Computed values

amorphous oxide of Ga and Zn in the atomic ratio 1:2, O atom (bonded to 4 Zn at 1.94 to 2.23 Å), defect-free, melt-quenched sample 4 / LAK on r2SCAN geometries (remark: such values missed their lab check; a learned potential made the glass; the sign means little, as η is near 1) / quadrupole coupling C_Q of ¹⁷O -0.55 MHz
amorphous In-Ga-Zn oxide (In:Ga:Zn = 1:2:1), O atom (bonded to 1 In, 1 Ga and 2 Zn; 3.59 Å from the defect) at an O vacancy holding two H (charge +2; as one H on metal and a hydroxyl; the missing O was bonded to 1 In, 1 Ga and 1 Zn; nearest metals Zn at 1.9 Å, Ga at 2.1 Å, In at 2.9 Å, Ga at 3.3 Å and Ga at 3.3 Å) / LAK on r2SCAN geometries (remark: such values missed their lab check; a learned potential made the glass) / quadrupole coupling C_Q of ¹⁷O 1.84 MHz